Calculated properties

Calculations on an individual ruthenium atom adsorbed on the (111) surface of rhodium under an equibiaxial compressive strain of 1.5% with transition-state theory on r2SCAN+rVV10 with PBEsol's prefactor (remark: not checked against measurements; the slab's magnetism may be an artefact) yield a rate per path of hopping in the easiest direction (25 °C) of 1.2e+10 s⁻¹, a rate per path of hopping in the easiest direction (100 °C) of 3.4e+10 s⁻¹ and a rate per path of hopping in the easiest direction (250 °C) of 1.1e+11 s⁻¹. Calculations on a native oxygen interstitial paired with silicon incorporated on the indium sublattice in bixbyite diindium trioxide (Ia3̄, No. 206) (charge +2, spin 1/2, on the In site with 6 O at a mean 2.19 Å, about C1 symmetry, nucleus: In with 6 O at 2.11 to 2.21 Å, 4.47 Å from the atom with the most spin) with r2SCAN on HSE06 geometries yield a quadrupole coupling eQVzz/h of ¹¹⁵In of 131 MHz and a net spin on the atom (in its Voronoi cell) of 0.001 electrons. With DFT (r2SCAN), we obtain for InAs (space group F-43m) doped with 5.6×10²⁰ cm⁻³ Cd occupying 3.12% of the In sublattice (periodic dopants (q = 0), undoped r2SCAN+rVV10 cell) (remark: not checked against measurements) a mean linear lattice strain if the cell were freed of -0.030 %, a linear lattice strain per dopant density of -0.54 Å³ and a calculated change in the band gap from the dopants' lattice strain alone of 0.005 eV. Calculations on H2O adsorbed on a full inhibitor layer of acetic acid (bound by AcOH → C2H3O2* + ½ H2; 5.6 per nm²) on TiN (100), bare (1.78 nm² supercell) with r2SCAN+rVV10 yield a change in the cell's dipole moment on adsorption (positive if its positive end points outward) of -0.25 e Å, a change in work function on adsorption of 0.25 eV, a zero-point correction to the adsorption energy of 0.09 eV and a harmonic entropy of adsorption (250 °C, 1 bar) of -138 J/(mol K). Calculations on Ir(cyclo[CCH2CH2CHCHCH2CH2CH])(EtCp) adsorbed on Ir(211) with optB88-vdW//rev-vdW-DF2 (remark: the same calculation in rev-vdW-DF2 missed its lab check) yield a formation energy (against Ir(s), CH4(g) and H2(g)) of 10.55 eV. With r2SCAN+rVV10//rev-vdW-DF2, we obtain for CH₃C(CH₃)N_ads on molybdenum (321) (remark: the same calculation in rev-vdW-DF2 missed its lab check) a formation energy (against CH4(g), NH3(g) and H2(g)) of 1.01 eV. With DFT (r2SCAN), we obtain for C on O's site next to C on O's site in HfZrO4 (Pc) (polar orthorhombic phase, Hf and Zr in alternate (001) planes, charge 0, on the O site with 2 Hf at 2.12 to 2.24 Å and 2 Zr at 2.15 to 2.26 Å and the O site with 2 Hf at 2.13 to 2.25 Å and 2 Zr at 2.13 to 2.26 Å) a Bader charge of Zr (mean over 2 atoms 2.1 Å from the defect's centre) of 2.45 e, a Bader charge of O (one atom 2.7 Å from the defect's centre) of -1.31 e, a Bader charge of O (mean over 2 atoms 2.9 Å from the defect's centre) of -1.31 e, a Bader charge of Hf (one atom 2.9 Å from the defect's centre) of 2.61 e, a Bader charge of Hf (one atom 3.0 Å from the defect's centre) of 2.62 e and a Bader charge of O (mean over 2 atoms 3.0 Å from the defect's centre) of -1.34 e. With TASK, we obtain for an O vacancy with added H near the interface of amorphous Al2O3 on amorphous InGaZn4O7 (0.7 Å into the amorphous Al2O3 from interface 1) (remark: one site in one model; the passivant doesn't stay bonded at the defect; includes a wider rearrangement of the stack; its depth differs with its charge; the same calculation in HSE06 missed its lab check) a transition level above valence band of amorphous InGaZn4O7 (+3/+1) of 2.00 eV. With transition-state theory on rev-vdW-DF2//r2SCAN+rVV10, we obtain for the reaction N-H* + HfCp2Me2 → N-Hf(C5H5)2Me* + CH4 (HfCp2Me2 = bis(cyclopentadienyl)dimethylhafnium) on a-Si₃N₄ with 4.3 NH₂/nm² and 4.3 NH/nm² (surface cell area 1.16 nm², p = 10 Pa) (remark: this method missed its lab check on sticking probabilities; its edge-sharing tetrahedra may be unusually reactive; one patch of a glass that a learned potential made; the slab has a lower form) a log10 of the net rate per site in s⁻¹, ignoring competing reactions (150 °C) of -5.4, a log10 of the net rate per site in s⁻¹, ignoring competing reactions (250 °C) of -5.0, a log10 of the net rate per site in s⁻¹, ignoring competing reactions (350 °C) of -4.6 and a log10 of the net rate per site in s⁻¹, ignoring competing reactions (450 °C) of -4.4. Calculations on an N atom (bonded to 2 C and Zr, and to Zn of the surface) of intact adsorbed ZrCp(NMe2)3 on bare amorphous InGaZnO4 (coverage 0.86 per nm²) with HSE06 ΔSCF on r2SCAN+rVV10 geometries (remark: its lab check passed, but had no case like this; one small patch, and a learned potential made the glass; at best metastable, as a reacted form is lower) yield a core-level N 1s binding energy (from the vacuum level of the adsorbate-free surface, calibrated to one measured line) of 404.30 eV. With RPBE on r2SCAN+rVV10 geometries, we obtain for lone Rh atom on a substrate-free pristine 1H-MoTe₂ single layer (remark: not checked against measurements) a barrier to pass through the sheet from its deepest site of 1.44 eV. Calculations on a surface Al atom (bonded to 6 Ru and Al, and to N and Si of the adsorbate; 0.2 Å above the adsorbate-free surface's top heavy atom) beside reacted SiH3(NEt2) (split into C4H11NSi (on Al and Ru) and 2 × H (on Ru)) on bare RuAl(110) (coverage 1.00 per nm²) with r2SCAN ΔSCF on r2SCAN+rVV10 geometries (remark: its lab check passed, but had no case like this; other products may be lower) yield a core-level Al 2p3/2 binding-energy shift (relative to the substrate's own line) of 0.65 eV, an initial-state part of the Al 2p3/2 shift (relative to the substrate's own line) of 0.70 eV and a final-state (screening) part of the Al 2p3/2 shift (relative to the substrate's own line) of -0.05 eV. Calculations on the ligand transfer O* + Hhfac → O-H* + hfac*, which hands hfac to a top Hf atom (originally bonded to 6 O) on uncovered monoclinic HfO₂ (1̄11) (1.31 nm² surface cell) with HSE06-D3(BJ)//r2SCAN+rVV10 (remark: not checked against measurements) yield an adsorption energy before reaction (negative if bound) of -1.17 eV, a reaction energy (from the separated reactants to the product) of -2.41 eV and a reaction energy (from the separated reactants to the product, in the surface's lowest form found) of -3.00 eV. Calculations on gaseous Ru(cod)(CO)2 (name: dicarbonyl(1,5-cyclooctadiene)ruthenium) with ωB97M-V//ωB97X-D3(BJ) yield a Ru 4d share of the orbital emptied by vertical ionization of 77 %, a C 2p share of the orbital emptied by vertical ionization of 11 %, a O 2p share of the orbital emptied by vertical ionization of 7 % and a root-mean-square radius of the orbital emptied by vertical ionization of 1.4 Å. Calculations on a self-supporting film (orientation (100), thickness 3.08 nm) of metallic silver (Fm3̄m, No. 225) (15-atomic-layer film with current flowing along [011] at 300 K) with DFT (r2SCAN) (remark: not checked against measurements) yield a ballistic conductance per width (Fermi level shifted by -0.2 eV) of 34.3 G₀/nm, a ballistic conductance per width (Fermi level shifted by -0.1 eV) of 34.8 G₀/nm, a ballistic conductance per width (Fermi level shifted by +0.1 eV) of 34.6 G₀/nm and a ballistic conductance per width (Fermi level shifted by +0.2 eV) of 34.9 G₀/nm. Calculations on the gas-phase ligand-exchange reaction ZrF₄ + SiH₂Cl₂ → ZrClF₃ + SiH₂ClF with ωB97M-V//ωB97X-D3(BJ) (remark: not checked against measurements) yield an activation enthalpy at 298 K (from separated reactants, singlet path) of 28.3 kJ/mol.